formula	space group	system	functional	remark	result
the reaction CH3CH2OH* + I* → CH3CH2O* + HI* on Mo(110) precovered with 5.3 I per nm²	-	1.12 nm² cell	optB88-vdW//rev-vdW-DF2	the same calculation in rev-vdW-DF2 missed its lab check on clean surfaces' barriers; the layer rearranges into a higher form than its reference, and a lower one may exist	activation energy relative to the separately adsorbed reactants 1.46 eV; reverse activation energy relative to the separately adsorbed products 0.70 eV; change in apparent activation energy relative to the clean surface, both measured from the gas phase 1.30 eV
bare wurtzite ZnO(10-10) surface	-	C atom (in C6H14N; bonded to H, N and 2 C; one of 2 alike) of the adsorbed product of the step SiH3* → SiH2* + H* (earlier: SiH3(NiPr2) dissociates at its bond to NiPr2), adsorption density 0.75 nm⁻²	r2SCAN on r2SCAN+rVV10 geometries	the product may have lower forms	ground-state Bader charge of C 0.35 e; final-state Bader charge of C, including the core-hole charge -0.74 e; extra electrons in the adsorbate's Bader volumes with the core hole relative to the ground state (overestimate of charge transfer) 0.21; range (max − min) of C 1s shifts over like atoms in the initial-state approximation 0.19 eV
clean monoclinic HfO2(-111) slab	-	C atom (in C4H13N2Si; bonded to 3 H and N; one of 4 alike) of the adsorbed product of the step SiH(NMe2)3 → SiH(NMe2)2* + NMe2*, adsorption density 0.76 nm⁻²	PBEsol ΔSCF on r2SCAN+rVV10 geometries	its lab check passed, but had no case like this; the product may have lower forms	EB(C 1s) (adsorbate-free surface E_vac = 0, calibrated to one experimental line) 291.43 eV
Co/V(110), single adatom at a close-packed step	-	-	r2SCAN+rVV10	this method missed its lab check on metal adatoms; the adatom is metastable, as it's lower once it enters or rearranges the surface; functionals disagree on its spin	energy change on adsorbing a free atom at the step's foot (negative if bound) -4.739 eV
amorphous In-Ga-Zn-O (In:Ga:Zn = 1:3:2)	-	O atom (bonded to 2 In and 1 Ga; 2.74 Å from the defect) at an O vacancy holding one H (charge +1; as H on metal; the missing O was bonded to 2 In and 1 Ga; nearest metals In at 1.9 Å, In at 2.1 Å, Ga at 2.8 Å, Zn at 3.3 Å and Ga at 3.4 Å)	LAK on r2SCAN geometries	such values missed their lab check; a learned potential made the glass	NQCC C_Q for ¹⁷O 2.75 MHz
amorphous In-Ga-Zn-O (In:Ga:Zn = 1:4:1)	-	O atom (bonded to 1 In, 1 Ga and 1 Zn at 1.82 to 2.12 Å), sample 8, generated by quenching, no defect introduced	HSE06 on r2SCAN geometries	such values missed their lab check; a learned potential made the glass	NQCC C_Q for ¹⁷O 5.41 MHz
solid Co(C12H28NSi2)2 (C12H28NSi2 has SMILES CC(C)(C)C(=C[Si](C)(C)C)[N-][Si](C)(C)C)	-	2 formula units per primitive cell of the C2/c molecular crystal	r2SCAN+rVV10//rev-vdW-DF2	the same calculation in rev-vdW-DF2 missed its lab check on differences between like compounds	sublimation energy excluding zero-point and thermal contributions 148.3 kJ/mol; Δ_subH at 298 K (approximated by static Δ_subE − 2RT) 143.3 kJ/mol
amorphous Ga-Zn oxide (Ga:Zn = 1:1)	-	Ga atom (neighbours O at 1.85, 1.89 and 1.93 Å; H at 2.03 Å; nearest metal Zn at 2.95 Å; 1.92 Å from the defect) with the most spin in its sphere at an O vacancy holding one H (charge 0; as H on metal; the missing O was bonded to 3 Ga; nearest metals Ga at 1.9 Å, Ga at 2.0 Å, Ga at 2.4 Å, Zn at 2.9 Å and Zn at 3.4 Å)	LAK on r2SCAN geometries	not checked against measurements; a learned potential made the glass; it may ionize in a larger cell; the isotropic part lacks core polarization; this form is never the stable one in HSE06	isotropic hyperfine parameter for ⁶⁹Ga 3512 MHz; ⁶⁹Ga hyperfine tensor eigenvalue closest to zero 3451 MHz; principal value of A(⁶⁹Ga) with the second-largest magnitude 3453 MHz; largest-magnitude principal component of the gallium-69 hyperfine interaction 3632 MHz
GaN(0001) with Cl at three quarters of a monolayer relative to the top Ga layer	-	etch step *GaCl + HCl(g) → *GaCl-Cl + H (on 1 N), where Cl is shared with Ga and Ga (HCl splitting its H-Cl bond), bonded neighbors of one Ga in the initial state: N (1.94 Å), N (1.95 Å), N (1.97 Å), Cl (2.17 Å), lateral cell area 1.05 nm²	r2SCAN+rVV10	the polar slab has an unscreened field; the saddle covers only a later part of the step	ZPE correction to Ea (from the adsorbed state) -0.05 eV; zero-point vibrational energy correction to the TS energy, with separated reactants as the zero of energy -0.02 eV
ruthenium monosilicide (RuSi)	Pm-3m, #221	(110) equi-biaxial tensile straining with free Poisson relaxation perpendicular to the plane	RPBE	not checked against measurements; in r2SCAN an instability sets in before the peak	ideal biaxial strength (first maximum of the true stress) 22.0 GPa; engineering strain at the ideal biaxial strength 12 %
SiH2F* → SiHF* + H* on Si-terminated ZrSi2(021) (c < a < b)	-	-	harmonic transition-state theory on optB88-vdW//rev-vdW-DF2	the same calculation in rev-vdW-DF2 missed its lab check on barriers	lg(k_fwd/s⁻¹) at 200 °C 7.0; lg(k_fwd/s⁻¹) at 300 °C 8.0; lg(k_fwd/s⁻¹) at 400 °C 8.7; log10 of the site-normalized backward rate constant in s⁻¹ at unit coverages, 300 °C 5.9
N grain-boundary diffusion in fcc Ir along the Σ5 (210)[001] symmetric tilt boundary	-	-	DFT-PBEsol	the same calculation in r2SCAN missed its lab check	energy of substitutional N relative to the lowest-energy N configuration there 0.52 eV; relative stability of the N interstitial (energy above the lowest-energy N state there) 0.00 eV
gas-phase reaction of AlH(CH3)2 with (CH3)3CNH2 giving AlH((CH3)3CNH)(CH3) and CH4	-	-	ωB97X-D3(BJ)	-	ΔS‡ (298 K, 1 bar, singlet path, vs. separated reactants) -183.9 J/(mol K); ΔE_ZPE (singlet TS minus separated reactants) -3.1 kJ/mol
SiMe3(NMe2) adsorbed on Ge(111), with one Cl on each top Ge atom	-	coverage 0.80 per nm², intact	r2SCAN+rVV10	not checked against measurements	E_ads (negative for stable adsorption) -0.50 eV
CH3C(CH)OH* dissociation to CH3C(CH)O* + H* on the RuAl(110) surface exposing both Al and Ru	-	-	RPBE//rev-vdW-DF2	not checked against measurements	ΔE_rxn (species adsorbed separately) -0.80 eV
amorphous In-Ga-Zn-O (In:Ga:Zn = 4:1:1)	-	O atom (of those within 4 Å) whose 1s level changes most at an O vacancy holding one H (charge -1; with two electrons trapped on metals)	LAK on r2SCAN geometries	such values missed their lab check; a learned potential made the glass; most sites may ionize in a larger cell; some sites aren't minima in HSE06; some sites include a lasting rearrangement of the glass; most sites are probably less stable than at charge +1	absolute value of C_Q(¹⁷O), averaged over the 5 sites with 3 In + 1 Ga coordination 2.50 MHz; size of the quadrupole coupling C_Q of ¹⁷O, mean over the 3 sites where it's bonded to 4 In 2.15 MHz
a shorted capacitor of tetragonal (P4mm) PbZr0.5Ti0.5O3 (001) between TiN(001) electrodes	-	17 cation planes thick, ending in PbO, ordered alloy, rock-salt TiN strained to fit the film, abrupt single-domain model	r2SCAN+rVV10	not checked against measurements; the electrode is strained by up to 5.5%; sensitive to spin; a band edge is near the Fermi level in r2SCAN+rVV10, so carriers may spill into the film	out-of-plane E-field in the film (negative if depolarizing) 1.8 MV/cm
indium gallium oxide (amorphous, 1 In per 1 Ga)	-	O atom (of a hydroxyl; neighbours Ga at 1.81 Å (which has 4 O), Ga at 1.90 Å (4 O); H at 1.016 Å; 1.02 Å from the defect) at interstitial H (charge -1; as a hydroxyl; nearest metals Ga at 2.4 Å, Ga at 2.6 Å, Ga at 2.6 Å, In at 2.7 Å and In at 3.4 Å)	HSE06 on r2SCAN geometries	such values missed their lab check; a learned potential made the glass; metals trap two of the electrons, and in HSE06 such forms are almost never as stable as charge +1	NQCC C_Q for ¹⁷O 7.01 MHz; EFG asymmetry parameter η 0.36
wurtzite aluminum nitride	-	Al-site Ga paired with a N vacancy, charge +2, spin 1/2, about Cs symmetry, nucleus: Al with 3 N at 1.82 Å, 3.63 Å from the atom with the most spin	r2SCAN on HSE06 geometries	-	quadrupole coupling constant CQ(²⁷Al) 27.0 MHz; spin density integrated over the atom's Voronoi cell 0.058 electrons
cubic ZnS (F-43m) containing 1.6×10²¹ cm⁻³ substitutional Al on Zn sites (6.25% site fraction)	-	periodically repeated neutral dopants, lattice constants fixed at the undoped r2SCAN values, no SOC	HSE06 on r2SCAN geometries	this method missed its lab check	ΔEBM (pristine host, rigid-band model, equal electron density) 1.367 eV; rigid-band conductivity effective mass of the pure host at the same free-electron density 0.489 m₀; unscreened ħω_p (undoped host, rigid bands, same electron concentration) 2.12 eV
As2Se3	C2/m	interstitial Co, with chemical potentials relative to the elements of 0 eV for Co	r2SCAN+rVV10 with HSE06 band edges	a lower state may be missing; not checked against measurements	formation energy at the VBM for charge state +3 -0.18 eV; formation energy at the VBM for charge state +2 -0.13 eV; formation energy at the VBM for charge state +1 -0.05 eV; formation energy at the VBM for charge state 0 0.76 eV; formation energy at the VBM for charge state -1 1.80 eV; defect formation energy E^f for a mid-gap Fermi level 0.48 eV
non-crystalline Al2O3 carrying 7.2 fluorine atoms per nm² of surface	-	O atom (bonded to Ru, and to Al of the surface) of intact adsorbed RuO4, adsorption density 0.90 nm⁻²	r2SCAN on r2SCAN+rVV10 geometries	one small patch, and a learned potential made the glass; the surface is metastable, as it has a lower form; less sure, as electrons probably drifted into a level that the hole pulls down	final-state Bader charge of O, including the core-hole charge -0.57 e; extra electrons in the adsorbate's Bader volumes with the core hole relative to the ground state (overestimate of charge transfer) 0.49
bare tetragonal SrTiO3(001), SrO-ended	-	ordered monolayer of the phosphonic acid C8H19O3P (R-PO(OH)2 → RPO3H* + H*, R = octyl, H* on a surface anion)	optB88-vdW on rev-vdW-DF2 geometries	this kind of calculation missed its lab check; at one density or more, protons moved, so the layer isn't quite the equation's product; at one density or more, includes a rearrangement of the surface	optimal packing density among 2.2, 3.3 and 4.95 (lowest energy per molecule) 2.20 molecules/nm²
SiBr3Cl* dissociation to SiBr3* and Cl* on Mo/Si-terminated t-MoSi2(110)	-	-	harmonic transition-state theory on rev-vdW-DF2	this method missed its lab check on barriers; the barrier may be too low, as DFT didn't follow the whole path	lg(k_fwd/s⁻¹) at 200 °C 8.2; lg(k_fwd/s⁻¹) at 300 °C 9.0; lg(k_fwd/s⁻¹) at 400 °C 9.5; log10 of the site-normalized backward rate constant in s⁻¹ at unit coverages, 300 °C 4.7; log10 of the reactive sticking coefficient at 300 °C 0.0